DFT results

## rhombohedral Cd₂HgZnTe₄ (#160)
GGA-PBEsol results
bulk modulus B: 43 GPa

## rhombohedral LaOsH₆ (#166)
GGA-PBEsol results
bulk modulus B: 63 GPa

## monoclinic MnRuBi₄ (#10)
GGA-PBEsol results
remark: not the ground state
bulk modulus B: 73 GPa

## trigonal TaNb₃Ti₂C₃ (#156)
PET-MAD-S 1.6 (machine-learned potential) results
bulk modulus B: 189 GPa